At the transition-state theory on HSE06-D3(BJ)//r2SCAN+rVV10 level, bis(ethylcyclopentadienyl)ruthenium adsorbed on a full inhibitor layer of butanoic acid (bound by nPrCOOH + OH* → C4H7O2* + H2O; 3.4 per nm²), less one molecule per cell, on amorphous SiO2 with 4.1 OH/nm² (surface cell area 1.45 nm², p = 10 Pa) (remark: not checked against measurements; one patch of a glass that a learned potential made; the slab has a lower form; with estimated vibrations) shows a log10(equilibrium coverage) of the molecularly adsorbed species at 250 °C, as a fraction of sites and with reactions neglected of -7.6.
According to transition-state theory on r2SCAN+rVV10, bis(ethylcyclopentadienyl)ruthenium adsorbed on a full inhibitor layer of butylphosphonic acid (bound by BuPO3H2 → PC4H10O3* + ½ H2; 5.4 per nm²), less one molecule per cell, on clean W(110) (surface cell area 1.48 nm², p = 10 Pa) (remark: not checked against measurements; the reference layer relaxed to a lower form; with estimated vibrations) has a log10(equilibrium coverage) of the molecularly adsorbed species at 250 °C, as a fraction of sites and with reactions neglected of -9.7.
At the transition-state theory on optB88-vdW//r2SCAN+rVV10 level, MoCl5 adsorbed on a full inhibitor layer of octylphosphonic acid (bound by OctPO3H2 + NH2* → PC8H18O3* + NH3; 4.3 per nm²) on amorphous Si3N4 with 4.3 NH2 and 4.3 NH per nm² (1.16 nm² cell, gas at 10 Pa) (remark: not checked against measurements; one patch of a glass that a learned potential made; the slab has a lower form; with estimated vibrations) shows a log10(equilibrium coverage) of the molecularly adsorbed species at 400 °C, as a fraction of sites and with reactions neglected of -8.2.
According to transition-state theory on r2SCAN+rVV10, tricarbonyl(2,3-dimethylbutadiene)ruthenium adsorbed on a full inhibitor layer of butanal (bound by butanal → C4H7O* + ½ H2; 3.8 per nm²), less one molecule per cell, on clean Ru(0001) (surface cell area 1.57 nm², p = 10 Pa) (remark: not checked against measurements; it binds more strongly between the inhibitors; with estimated vibrations) has a log10(equilibrium coverage) of the molecularly adsorbed species at 250 °C, as a fraction of sites and with reactions neglected of -4.3.
According to transition-state theory on rev-vdW-DF2//r2SCAN+rVV10, H2 adsorbed on a full inhibitor layer of (diethylamino)trimethylsilane (bound by SiMe3(NEt2) + H* → SiC3H9* + C4H11N; 2.7 per nm²) on amorphous Al2O3 with 7.2 OH/nm² (surface cell area 1.11 nm², p = 10 Pa) (remark: r2SCAN+rVV10 missed its lab check on layers' densities and losses; one patch of a glass that a learned potential made; the slab has a lower form) has a log10(equilibrium coverage) of the molecularly adsorbed species at 250 °C, as a fraction of sites and with reactions neglected of -8.0.
According to transition-state theory on r2SCAN+rVV10, bis(ethylcyclopentadienyl)ruthenium adsorbed on a full inhibitor layer of chlorotrimethylsilane (bound by SiMe3Cl → SiC3H9* + Cl*; 2.2 per nm²) on TiN(100) (clean surface) (surface cell area 1.78 nm², p = 10 Pa) (remark: not checked against measurements; with estimated vibrations) has a log10(equilibrium coverage) of the molecularly adsorbed species at 250 °C, as a fraction of sites and with reactions neglected of -7.7.